{"formula": "KO6ScTi2", "sg": "C2/c", "case": "Sn on the Sc site (Sn_Sc), 1 of 4 replaced", "xc": "GGA-PBEsol", "net spin magnetisation per cell [Bohr magnetons]": 1, "largest local spin magnetic moment μ_spin [Bohr magnetons]": 0.136}
{"formula": "Au2In2SbSn", "sg": "P-4m2", "case": "Bi on the Sb site (Bi_Sb), 1 of 4 replaced", "xc": "GGA-PBEsol", "substitutional energy [eV]": 0.02}
{"formula": "BiTh", "sg": "Imma", "xc": "GGA-PBEsol", "DOS near E_F (about ±0.4 eV) [states/eV per atom]": 0.993}
{"formula": "N4Ti2VZr", "sg": "F222", "xc": "r²SCAN+rVV10", "DOS near E_F (about ±0.4 eV) [states/eV per atom]": 0.388, "largest local spin magnetic moment μ_spin [Bohr magnetons]": 1.751}
{"formula": "CrMnSe4", "sg": "P2/m", "case": "isolated sheet, 1L", "xc": "MACE-MPA-0 (machine-learned potential)", "remark": "doubtful: it includes the strain energy of another functional's geometry", "ΔH_f [eV per atom]": -0.49}
{"formula": "CaZn5Zr4", "sg": "P4/mmm", "case": "(1 1 0) slab, 7.1 Å thick film", "xc": "r²SCAN+SOC", "remark": "doubtful: it includes the strain energy of another functional's geometry", "surface energy γ [J/m²]": 1.49}
{"formula": "Mg6O8Si", "sg": "Fm-3m", "case": "Sb on the Mg site (Sb_Mg), 1 of 12 replaced", "xc": "r²SCAN+D4", "remark": "doubtful: the moment doesn't fit the electron count, so bands are partly filled on this k-mesh", "net spin magnetisation per cell [Bohr magnetons]": 0.625, "largest local spin magnetic moment μ_spin [Bohr magnetons]": 0.124}
{"formula": "HfS4Sn", "sg": "P-3m1", "xc": "rev-vdW-DF2", "calculated widest DOS gap near the Fermi level E_F [eV]": 0.987, "calculated highest occupied to lowest unoccupied eigenvalue gap [eV]": 0.987}